Computed values

Within CCSD(T)//ωB97X-D3(BJ), the dissociation of PtBr(CO) into Pt(CO) and Br in the gas phase (remark: not checked against measurements) is found to have a BDE at 0 K of 2.48 eV.
the gas-phase dissociation 2-C5F8 → CF3CF2CCCF2 + F (parent molecule: octafluoro-2-pentyne) was studied in B2GP-PLYP-D3(BJ)//ωB97X-D3(BJ) (remark: not checked against measurements), where its BDE at 0 K equals 4.86 eV.
the gas-phase dissociation GeH3(SMe) → GeH3 + SMe was studied in r2SCAN-D4//ωB97X-D3(BJ) (remark: not checked against measurements), where its BDE at 0 K equals 3.01 eV.
the dissociation of ScCl₂Br into ScClBr and Cl in the gas phase was studied in ωB97M-V//ωB97X-D3(BJ) (remark: not checked against measurements; unsure, as CCSD(T) disagrees), where its BDE at 0 K equals 5.05 eV.
the gas-phase dissociation Zn(OiPr) → Zn + OiPr was studied in B2GP-PLYP-D3(BJ)//ωB97X-D3(BJ) (remark: not checked against measurements), where its BDE at 0 K equals 1.34 eV.
Within PBE0-D3(BJ)//ωB97X-D3(BJ), the gas-phase dissociation ZnMe(OiPr) → ZnMe + OiPr (remark: not checked against measurements) is found to have a BDE at 0 K of 3.62 eV.
Within r2SCAN-D4//ωB97X-D3(BJ), the gas-phase dissociation AsO2(OH) → AsO2 + OH (remark: not checked against measurements) is found to have a BDE at 0 K of 2.98 eV.
the gas-phase dissociation Mo(tBu)F5 → Mo(tBu)F4 + F was studied in B2GP-PLYP-D3(BJ)//ωB97X-D3(BJ) (remark: not checked against measurements), where its BDE at 0 K equals 3.33 eV.
Within ωB97M-V//ωB97X-D3(BJ), the gas-phase dissociation AlMe2(NEt2) → AlMe(NEt2) + CH3 (remark: not checked against measurements) is found to have a BDE at 0 K of 3.71 eV.
the gas-phase dissociation GeCl3(dmp) → GeCl3 + dmp (dmp: 3-dimethylaminopropyl) was studied in PBE0-D3(BJ)//ωB97X-D3(BJ) (remark: not checked against measurements), where its BDE at 0 K equals 3.27 eV.
the reaction PdCl(g) → Pd(g) + Cl(g) was studied in B2GP-PLYP-D3(BJ)//ωB97X-D3(BJ) (remark: not checked against measurements), where its BDE at 0 K equals 2.76 eV.
the dissociation of MoH(CO)₂ into Mo(CO)₂ and H in the gas phase was studied in CCSD(T)//ωB97X-D3(BJ) (remark: not checked against measurements; some of this molecule's thresholds have a large triples correction; a ground state's spin is unsure), where its BDE at 0 K equals 2.82 eV.
Within CCSD(T)//ωB97X-D3(BJ), the gas-phase dissociation ZnMe(OiPr) → Zn(OiPr) + CH3 (remark: not checked against measurements) is found to have a BDE at 0 K of 3.28 eV.
Within B2GP-PLYP-D3(BJ)//ωB97X-D3(BJ), the gas-phase dissociation Te(vinyl)2 → Te(vinyl) + C2H3 (remark: not checked against measurements) is found to have a BDE at 0 K of 2.62 eV.
the gas-phase dissociation HNEtMe → C2H5 + NHMe (parent molecule: ethylmethylamine) was studied in r2SCAN-D4//ωB97X-D3(BJ) (remark: not checked against measurements), where its BDE at 0 K equals 3.05 eV.
the gas-phase dissociation Hf(OMe)4(AsH3) → Hf(OMe)4 + AsH3 was studied in r2SCAN-D4//ωB97X-D3(BJ) (remark: not checked against measurements), where its BDE at 0 K equals 0.07 eV.
Within CCSD(T)//ωB97X-D3(BJ), the gas-phase dissociation SiMe(SH) → Si(SH) + CH3 (remark: not checked against measurements) is found to have a BDE at 0 K of 3.05 eV.
the dissociation of SbOCl into SbCl and O in the gas phase was studied in ωB97M-V//ωB97X-D3(BJ) (remark: not checked against measurements), where its BDE at 0 K equals 4.34 eV.
the gas-phase dissociation RuF2(NH2) → RuF2 + NH2 was studied in ωB97M-V//ωB97X-D3(BJ) (remark: not checked against measurements; a ground state's spin is unsure), where its BDE at 0 K equals 2.14 eV.
Within PBE0-D3(BJ)//ωB97X-D3(BJ), the gas-phase dissociation BMe2(NH2) → BMe(NH2) + CH3 (remark: not checked against measurements) is found to have a BDE at 0 K of 4.30 eV.
Within r2SCAN-D4//ωB97X-D3(BJ), gas-phase RuI₂(CO)₃ fragmentation yielding RuI₂(CO)₂ and CO (remark: not checked against measurements) is found to have a BDE at 0 K of 1.26 eV.
Within ωB97M-V//ωB97X-D3(BJ), the dissociation of SeHCl into SeCl and H in the gas phase (remark: not checked against measurements) is found to have a BDE at 0 K of 2.97 eV.
the dissociation of WF₂Cl₄ into WFCl₄ and F in the gas phase was studied in PBE0-D3(BJ)//ωB97X-D3(BJ) (remark: not checked against measurements), where its BDE at 0 K equals 3.86 eV.
the dissociation of RhO(OH) into Rh(OH) and O in the gas phase was studied in CCSD(T)//ωB97X-D3(BJ) (remark: not checked against measurements; some of this molecule's thresholds have a large triples correction), where its BDE at 0 K equals 4.34 eV.